Simulation summary

compound; symmetry; system; functional; result; experiment
ordered Mg0.25Hg0.25Cd0.5Se; I-42m, tetragonal; electrons; HSE06 + SOC; "thermoelectric power at 900 K and a carrier density of 1e+18 cm⁻³ -383 uV/K; thermoelectric power at 900 K and a carrier density of 1e+19 cm⁻³ -196 uV/K; thermoelectric power at 900 K and a carrier density of 1e+20 cm⁻³ -68 uV/K"; -
SrLaCuO4; I4mm; -; r²SCAN; theoretical band gap E_g 0.68 eV; -
Pt2Sc2O7; Fd-3m; -; r²SCAN; "energy above the hull (EAH) 0.0 meV atom⁻¹; cohesive energy 5.72 eV atom⁻¹; ρ 8.20 g/cm³; formation energy E_f calculated with spin–orbit coupling (SOC) -2.164 eV atom⁻¹"; -
Pb4Zr3TiO12; Pm, monoclinic; -; r²SCAN; "high-frequency dielectric constant 5.64; lattice contribution to the static dielectric constant 58.2; index of refraction 2.37; linear birefringence 0.075; sub-bandgap reflectance 0.166; electronic polarisability 41.2 Å³ per formula unit"; -
Ca2ZrTiO6; P21/c; electrons; r²SCAN + SOC; "peak thermoelectric power factor per relaxation time at 300 K 29 ×10¹⁰ W/(m K² s); peak thermoelectric power factor per relaxation time at 600 K 61 ×10¹⁰ W/(m K² s); peak thermoelectric power factor per relaxation time at 900 K 82 ×10¹⁰ W/(m K² s)"; -
MgAl2Te3Se; P1; electrons; r²SCAN + SOC; "(S²σ/τ)_max at T = 300 K subject to abs(S) ≥ 100 μV/K 6.2 ×10¹⁰ W/(m K² s); (S²σ/τ)_max at T = 600 K subject to abs(S) ≥ 100 μV/K 36 ×10¹⁰ W/(m K² s)"; -
HoBi2O4Cl; P4/mmm, tetragonal; electrons; HSE; "thermoelectric power at 600 K and a carrier density of 1e+18 cm⁻³ -425 uV/K; thermoelectric power at 600 K and a carrier density of 1e+19 cm⁻³ -233 uV/K; thermoelectric power at 600 K and a carrier density of 1e+20 cm⁻³ -82 uV/K"; -
HgCd2Se3; Cc, monoclinic; -; r²SCAN+rVV10 and r²SCAN; "C44 11.8 GPa; C55 11.9 GPa; C66 16.3 GPa; C15 6.3 GPa; C25 -6.4 GPa; C35 -0.1 GPa"; -
Ca2HoTaO6; P21/c, monoclinic; T = 300 K; r²SCAN; "κ_L along a 3.0 W m-1 K-1; lattice thermal conductivity along the b axis 2.9 W m-1 K-1; κ_lat (c axis) 3.1 W m-1 K-1"; -
CuInSe2; P3m1, trigonal; -; r²SCAN+rVV10; "average phonon wavenumber 133 cm⁻¹; T_D derived from the average phonon frequency 254 K; width of the largest phonon bandgap 19 cm⁻¹; energy of zero-point lattice vibrations 24.7 meV atom⁻¹; c_V(298 K) 0.285 J/(g K)"; CuInSe2 (chalcopyrite, I-42d): Debye temperature = 218 K
TaFeRuGa; F-43m; -; r²SCAN; "vib. free energy (50 K) 37 meV atom⁻¹; vib. free energy (100 K) 34 meV atom⁻¹; vib. free energy (200 K) 20 meV atom⁻¹; vib. free energy (298 K) -4 meV atom⁻¹; vib. free energy (600 K) -122 meV atom⁻¹; vib. free energy (1000 K) -337 meV atom⁻¹"; -
Ca4PdO6; R-3c, rhombohedral; -; r²SCAN; "rms vibrational amplitude of calcium in the c direction at 298 K 0.076 Å; rms vibrational amplitude of calcium in a direction perpendicular to c at 298 K 0.082 Å; rms vibrational amplitude of palladium in the c direction at 298 K 0.053 Å; rms vibrational amplitude of palladium in a direction perpendicular to c at 298 K 0.057 Å; rms vibrational amplitude of oxygen in the c direction at 298 K 0.077 Å; rms vibrational amplitude of oxygen in a direction perpendicular to c at 298 K 0.088 Å"; -